First-principles data

At the LAK on r2SCAN geometries level, a Ga atom (neighbours O at 1.84, 1.84 and 1.87 Å; H at 1.62 Å; nearest metal Ga at 3.01 Å; 1.62 Å from the defect) at an O vacancy holding one H (charge 0; as H on metal; the missing O was bonded to 1 In, 1 Ga and 2 Zn; nearest metals Ga at 2.0 Å, In at 2.1 Å, Zn at 2.1 Å, Ga at 2.9 Å and Zn at 3.3 Å) in amorphous InGaZnO4 generated with a cooling rate of 3 K/ps (remark: not checked against measurements; a learned potential made the glass; the isotropic part lacks core polarization; this form is never the stable one in HSE06) shows an a_iso for ⁶⁹Ga of 141 MHz, a ⁶⁹Ga principal HFCC (smallest in magnitude) of 134 MHz, a principal ⁶⁹Ga HFCC (middle in magnitude) of 135 MHz and a ⁶⁹Ga hyperfine coupling A_zz (largest-magnitude principal value) of 154 MHz.
At the r2SCAN level, a Ga atom (neighbours O at 1.86, 1.92, 1.92, 2.04 and 2.13 Å; nearest metal Ga at 3.01 Å; 4.83 Å from the defect) at an O vacancy with two H 2.3 and 2.4 Å away (charge +1; as H2; the missing O was bonded to 3 Ga; the metals nearest to the vacant site are Ga at 1.7 Å, Ga at 2.6 Å, Ga at 2.8 Å, Ga at 2.9 Å and Ga at 3.4 Å) in amorphous oxide of Ga and Zn in the atomic ratio 5:1 (remark: not checked against measurements; a learned potential made the glass; this method's Ga and In couplings were 30 to 70% too small in two measured radicals; the isotropic part lacks core polarization; this form is never the stable one in HSE06) shows an a_iso for ⁶⁹Ga of 70.2 MHz, a ⁶⁹Ga principal HFCC (smallest in magnitude) of 68.1 MHz, a principal ⁶⁹Ga HFCC (middle in magnitude) of 68.4 MHz and a ⁶⁹Ga hyperfine coupling A_zz (largest-magnitude principal value) of 74.1 MHz.